Simulation summary

## Zr3Ti3Ge2P in P-62m, tungsten-for-titanium substitution, 1 of 9 replaced
TM results
remark: doubtful: it includes the strain energy of another functional's geometry
substitution energy E_sub: 1.24 eV